Calculated properties

Rb₄Pd₂As₃P (space group Pm) by r2SCAN meta-GGA => frequency of the highest optical mode at Γ in the computed cell 390.4 cm-1, formation energy referenced to the Cmcm phases of Rb₂PdP₂ and Rb₂PdAs₂ 2.707 meV/atom
Sr2SnTe3 (space group C2/m) by DFT (PBEsol) => frequency of the highest optical mode at Γ in the computed cell 152.0 cm-1
Cd₄Zn₂SeS₃Te₂ (space group C2) by HSE06 hybrid DFT => frequency of the highest optical mode at Γ in the computed cell 277.0 cm-1, formation energy referenced to the Imm2 phases of Cd₂ZnS₂Te and Cd₂ZnSe₂Te 1.931 meV/atom
Bi2Te2S (space group C2/m) by rVV10 => frequency of the highest optical mode at Γ in the computed cell 183.3 cm-1
Zn₂SnS₄ (space group I-42m) by HSE06 hybrid DFT => frequency of the highest optical mode at Γ in the computed cell 357.4 cm-1
ZnCdAl2As2O2 (space group P21) by HSE06 hybrid DFT => frequency of the highest optical mode at Γ in the computed cell 677.6 cm-1, formation energy referenced to the Pca21 phases of ZnAlAsO and CdAlAsO -1.707 meV/atom
Y₂NbVO₈ (space group I-4) by DFT (PBEsol) => frequency of the highest optical mode at Γ in the computed cell 808.3 cm-1
Cd4Se2STe (space group Pm) by HSE06 hybrid DFT => frequency of the highest optical mode at Γ in the computed cell 254.0 cm-1, formation energy referenced to the Pm phases of Cd₄Se₃Te and Cd₄S₃Te 5.423 meV/atom
Cd₂MnI₂Cl₄ (space group C2/m) by r²SCAN+rVV10 => frequency of the highest optical mode at Γ in the computed cell 225.7 cm-1, highest spin magnetic moment among all atomic sites 4.554 Bohr magnetons, formation energy referenced to the P-31m phases of Cd₂MnI₆ and Cd₂MnCl₆ 8.701 meV/atom
Zr₂VCr (space group R-3m), in the unit cell of Zr₂VMo by MACE-MPA-0 (machine-learned potential) => frequency of the highest optical mode at Γ in the computed cell 165.3 cm-1
ScGaN₂ (space group P1) by DFT (PBEsol) => frequency of the highest optical mode at Γ in the computed cell 639.2 cm-1, formation energy referenced to the F-43m phases of GaN and ScN 67.19 meV/atom
Rb₂PbAs₂ (space group Ibam) by HSE06 hybrid DFT => frequency of the highest optical mode at Γ in the computed cell 196.2 cm-1
Ca₂Br₃F (space group Pn-3m) by PET-MAD-S 1.6 (machine-learned potential) => frequency of the highest optical mode at Γ in the computed cell 259.4 cm-1
Ta2O5 (space group Pmmn), +0.8% biaxial strain in the (100) plane by DFT (PBEsol) => frequency of the highest optical mode at Γ in the computed cell 972.9 cm-1, strain-induced change in total energy 2.014 meV/atom, avg. in-plane stress (+ = tension) 2.821 GPa
Y₄Ge₂BrCl₃ (space group Cm) by r²SCAN+D3(BJ) => frequency of the highest optical mode at Γ in the computed cell 242.7 cm-1, formation energy referenced to the P-3m1 phases of Y₂GeCl₂ and Y₂GeBr₂ 1.361 meV/atom
CuScO₂ (copper scandium oxide) (space group C2/m) by r2SCAN meta-GGA => frequency of the highest optical mode at Γ in the computed cell 700.8 cm-1
RaBe₂AsP (space group Cmcm) by HSE06 hybrid DFT => frequency of the highest optical mode at Γ in the computed cell 559.4 cm-1, formation energy referenced to the I4/mmm phases of RaBe₂P₂ and RaBe₂As₂ 1.327 meV/atom
BaPbS₂ (space group R-3m) by DFT (PBEsol) => frequency of the highest optical mode at Γ in the computed cell 231.8 cm-1
BaSrCaWO₆ (space group Cm) by r2SCAN meta-GGA => frequency of the highest optical mode at Γ in the computed cell 824.6 cm-1
Ru₄Al₃In₉ (space group P1) by r2SCAN meta-GGA => frequency of the highest optical mode at Γ in the computed cell 349.9 cm-1, formation energy referenced to the P42/mnm phases of RuIn₃ and RuAl₃ 29.79 meV/atom
RbKNa2S2 (space group P4mm) by r²SCAN+D3(BJ)-ATM => frequency of the highest optical mode at Γ in the computed cell 245.1 cm-1, formation energy referenced to the P4/nmm phases of KNaS and RbNaS 4.422 meV/atom
Cu₂AuAsSe₄ (space group I-42m) by HSE03 => frequency of the highest optical mode at Γ in the computed cell 263.6 cm-1
Cs₂ThIBr₅ (space group Cm) by DFT (PBEsol) => frequency of the highest optical mode at Γ in the computed cell 184.1 cm-1, formation energy referenced to the P-3m1 phases of Cs₂ThI₆ and Cs₂ThBr₆ 3.430 meV/atom
Cu₆AsN (space group Fm-3m) by DFT (PBEsol) => frequency of the highest optical mode at Γ in the computed cell 632.2 cm-1
NaO (sodium peroxide) (space group C2/m) by DFT (PBEsol) => frequency of the highest optical mode at Γ in the computed cell 849.9 cm-1
Ba2P (space group I4/mmm) by HSE06 hybrid DFT => frequency of the highest optical mode at Γ in the computed cell 216.4 cm-1
CdTiO3 (space group Pnma) by r2SCAN meta-GGA => frequency of the highest optical mode at Γ in the computed cell 780.5 cm-1
Sr₃CaTa₂O₉ (space group P-3m1) by MACE-MPA-0+D3(BJ) (machine-learned potential) => frequency of the highest optical mode at Γ in the computed cell 849.0 cm-1
In2SeBr4 (space group I4/mmm) by HSE06 hybrid DFT => frequency of the highest optical mode at Γ in the computed cell 164.8 cm-1
TiTe2 (space group Pbcn) by MACE-MPA-0 (machine-learned potential) => frequency of the highest optical mode at Γ in the computed cell 207.6 cm-1
CuAgCdGeS₃Se (space group P1) by HSE06 hybrid DFT => frequency of the highest optical mode at Γ in the computed cell 374.1 cm-1, formation energy referenced to the Cm phases of Ag₂CdGeS₃Se and Cu₂CdGeS₃Se 3.575 meV/atom
PtSeSO₈ (space group Cm) by HSE06+D3 => frequency of the highest optical mode at Γ in the computed cell 1362 cm-1, formation energy referenced to the C2/m phases of PtS₂O₈ and PtSe₂O₈ 2.488 meV/atom